| compound | case | functional | remark | result |
|---|---|---|---|---|
| reaction Rh(cod)(Cp)* → Rh(cyclo[CCHCHCHCH])(cod)* + H* on Rh(211) precovered with 7.9 NH per nm² | 1.78 nm² cell, cod: 1,5-cyclooctadiene | harmonic transition-state theory on RPBE//rev-vdW-DF2 | may be too fast, as any rise to the separated fragments isn't counted; the reactant is unbound in this method, so this means little | lg(k_fwd/s⁻¹) at 200 °C 1.9; lg(k_fwd/s⁻¹) at 300 °C 3.8; lg(k_fwd/s⁻¹) at 400 °C 5.1 |
| the reaction Al(CH3CH(CH2)CH3)Cl* → AlCl* + CH3CH(CH2)CH3* on Al/Cu-terminated η2-CuAl(001) (axes b < c < a) | - | harmonic transition-state theory on RPBE//rev-vdW-DF2 | the saddle has no imaginary mode on a rigid slab | lg(k_fwd/s⁻¹) at 200 °C 4.9; lg(k_fwd/s⁻¹) at 300 °C 6.2; lg(k_fwd/s⁻¹) at 400 °C 7.2; log10 of the reverse rate constant in s⁻¹ at 300 °C, per site at unit coverages 7.9 |
| N2H4* → NH2NH* + H* on Ir(211) precovered with 9.1 NH/nm² | cell cross-section 1.09 nm^2 | harmonic transition-state theory on rev-vdW-DF2 | this method missed its lab check on clean surfaces' barriers; the layer rearranges into a higher form than its reference, and a lower one may exist | lg(k_fwd/s⁻¹) at 200 °C 1.6; lg(k_fwd/s⁻¹) at 300 °C 3.8; lg(k_fwd/s⁻¹) at 400 °C 5.3; log10 of the reverse rate constant in s⁻¹ at 300 °C, per site at unit coverages 6.0 |
| HCOOH* dissociation into HCO* and OH* on Mo(110) with 1.8 preadsorbed CH2CHCHCH2 per nm² | cell cross-section 1.12 nm^2 | harmonic transition-state theory on RPBE//rev-vdW-DF2 | the layer has a lower arrangement that the search missed | lg(k_fwd/s⁻¹) at 200 °C 11.9; lg(k_fwd/s⁻¹) at 300 °C 12.1; lg(k_fwd/s⁻¹) at 400 °C 12.3; log10 of the reverse rate constant in s⁻¹ at 300 °C, per site at unit coverages -0.6 |
| the reaction CO* → C* + O* on Si-terminated tetragonal WSi2(112) precovered with 14.5 Si per nm² | 1.24 nm² cell | harmonic transition-state theory on RPBE//rev-vdW-DF2 | the surface itself rearranges; the search may have missed a lower arrangement of the layer | lg(k_fwd/s⁻¹) at 200 °C 9.1; lg(k_fwd/s⁻¹) at 300 °C 9.8; lg(k_fwd/s⁻¹) at 400 °C 10.3; common logarithm of the reaction probability per molecule striking the surface from the gas at 300 °C -3.0 |
| the reaction CH3NH2* → CH3NH* + H* on Al/Ru-terminated RuAl(110) | - | harmonic transition-state theory on r2SCAN+rVV10//rev-vdW-DF2 | the same calculation in rev-vdW-DF2 missed its lab check on barriers; the slab's lower magnetic state isn't used | lg(k_fwd/s⁻¹) at 200 °C 2.5; lg(k_fwd/s⁻¹) at 300 °C 4.3; lg(k_fwd/s⁻¹) at 400 °C 5.6; log10 of the reverse rate constant in s⁻¹ at 300 °C, per site at unit coverages 0.8; common logarithm of the reaction probability per molecule striking the surface from the gas at 300 °C -1.1 |
| reaction Ru(cymene)(chd)* + O* → Ru(cyclo[C(CH(CH2)(CH3))CHCHC(CH3)CHCH])(chd)* + OH* on Ru(10-15) precovered with 5.9 O per nm² | 1.69 nm² cell, chd: 1,3-cyclohexadiene, cymene: p-cymene | harmonic transition-state theory on RPBE//rev-vdW-DF2 | the layer rearranges into a higher form than its reference, and a lower one may exist; an adsorbate's ring lies on the surface, and has nearly left its metal; an adsorbed state may be short-lived; it may split as it lands; the barrier may be far too high, as the path may not begin at the reactant's lowest pose; the search may have missed a lower arrangement of the layer; may be too fast, as any rise to the separated fragments isn't counted | log10(kf/s⁻¹) at 200 °C, per site at unit coverages -6.2; log10(kf/s⁻¹) at 300 °C, per site at unit coverages -2.9; log10(kf/s⁻¹) at 400 °C, per site at unit coverages -0.6 |
| the reaction Al(N(CH3)2)2(acac)* → Al(N(CH3)2)(acac)* + N(CH3)2* on Al/Cu-terminated θ-CuAl2(101) | acac: acetylacetonate | harmonic transition-state theory on optB88-vdW//rev-vdW-DF2 | the same calculation in rev-vdW-DF2 missed its lab check on barriers | lg(k_fwd/s⁻¹) at 200 °C 11.5; lg(k_fwd/s⁻¹) at 300 °C 11.8; lg(k_fwd/s⁻¹) at 400 °C 11.9; log10 of the reverse rate constant in s⁻¹ at 300 °C, per site at unit coverages 8.9; common logarithm of the reaction probability per molecule striking the surface from the gas at 300 °C 0.0 |
| the reaction Al(CH3)3F* → Al(CH3)3* + F* on Al-terminated D023-ZrAl3(110) | - | harmonic transition-state theory on r2SCAN+rVV10//rev-vdW-DF2 | the same calculation in rev-vdW-DF2 missed its lab check on barriers | lg(k_fwd/s⁻¹) at 200 °C 0.7; lg(k_fwd/s⁻¹) at 300 °C 2.7; lg(k_fwd/s⁻¹) at 400 °C 4.2; log10 of the reverse rate constant in s⁻¹ at 300 °C, per site at unit coverages 0.6 |
| the reaction Si2H6* + Cl* → SiH3SiH2* + HCl* on Si/Ti-terminated Ti5Si3(0001) | - | harmonic transition-state theory on rev-vdW-DF2 | this method missed its lab check on barriers; the program warned about an electronic state; a much lower path may exist | log10(kf/s⁻¹) at 200 °C, per site at unit coverages -20.2; log10(kf/s⁻¹) at 300 °C, per site at unit coverages -14.3; log10(kf/s⁻¹) at 400 °C, per site at unit coverages -10.1; log10 of the reverse rate constant in s⁻¹ at 300 °C, per site at unit coverages 5.0 |
| surface reaction cyclo[CH2CH2CH2CH2CH]* -> cyclo[CH2CH2CH2CHCH]* + H* on the (131) face of C54 TiSi2, Si/Ti-terminated, in the a < b < c setting | - | harmonic transition-state theory on r2SCAN+rVV10//rev-vdW-DF2 | the same calculation in rev-vdW-DF2 missed its lab check on barriers | lg(k_fwd/s⁻¹) at 200 °C 6.8; lg(k_fwd/s⁻¹) at 300 °C 8.2; lg(k_fwd/s⁻¹) at 400 °C 9.1; log10 of the reverse rate constant in s⁻¹ at 300 °C, per site at unit coverages 9.4 |
| fragmentation of adsorbed Ni(CH3)Cl into NiCl and CH3 adspecies on Al-terminated Ni2Al3(10-11) | - | harmonic transition-state theory on RPBE//rev-vdW-DF2 | the saddle has no imaginary mode on a rigid slab | lg(k_fwd/s⁻¹) at 200 °C 10.2; lg(k_fwd/s⁻¹) at 300 °C 10.6; lg(k_fwd/s⁻¹) at 400 °C 10.9; log10 of the reverse rate constant in s⁻¹ at 300 °C, per site at unit coverages 6.6 |
| Cl elimination from adsorbed SiCl4 to adsorbed SiCl3 on Si-terminated NbSi2(10-12) already carrying 9.1 Cl/nm² | cell cross-section 1.53 nm^2 | harmonic transition-state theory on rev-vdW-DF2 | this method missed its lab check on clean surfaces' barriers; the surface itself rearranges; the layer rearranges into a lower form than its reference; the layer has a lower arrangement that the search missed; the barrier may be too high, as the path starts above the reactants' lowest state; counts from the reactant's rearranged layer; the top may be too high, as its layer is in a higher form than the reactant's; the search may have missed a lower arrangement of the layer; may include a further rebuilding of the surface; the barrier may be too low, as DFT didn't follow the whole path; may be too fast, as any rise to the separated fragments isn't counted | lg(k_fwd/s⁻¹) at 200 °C -9.8; lg(k_fwd/s⁻¹) at 300 °C -5.8; lg(k_fwd/s⁻¹) at 400 °C -3.0 |
| H elimination from adsorbed CNH to adsorbed CN on Si-terminated IrSi(011) (lattice axes b < a < c) carrying 15.3 preadsorbed Si/nm² | cell cross-section 1.57 nm^2 | harmonic transition-state theory on optB88-vdW//rev-vdW-DF2 | the same calculation in rev-vdW-DF2 missed its lab check on clean surfaces' barriers; the surface itself rearranges; an adsorbed state may be short-lived; the barrier may be far too high, as the path may not begin at the reactant's lowest pose; the layer is metastable | lg(k_fwd/s⁻¹) at 200 °C 4.0; lg(k_fwd/s⁻¹) at 300 °C 5.8; lg(k_fwd/s⁻¹) at 400 °C 7.1 |
| the reaction SiF2(CH3)2* → SiF(CH3)2* + F* on Pt(111) | - | harmonic transition-state theory on rev-vdW-DF2 | this method missed its lab check on barriers | lg(k_fwd/s⁻¹) at 200 °C -0.8; lg(k_fwd/s⁻¹) at 300 °C 1.5; lg(k_fwd/s⁻¹) at 400 °C 3.1; log10 of the reverse rate constant in s⁻¹ at 300 °C, per site at unit coverages 11.8; common logarithm of the reaction probability per molecule striking the surface from the gas at 300 °C -10.9 |
| Ta(CH3O)4(NH3)* + CH3O* formation from Ta(CH3O)5(NH3)* on the (10-11) plane of ε-TaN with a terminating N layer | - | harmonic transition-state theory on rev-vdW-DF2 | this method missed its lab check on barriers; the barrier may be too low, as DFT didn't follow the whole path | lg(k_fwd/s⁻¹) at 200 °C 12.9; lg(k_fwd/s⁻¹) at 300 °C 12.9; lg(k_fwd/s⁻¹) at 400 °C 12.9; log10 of the reverse rate constant in s⁻¹ at 300 °C, per site at unit coverages -1.0 |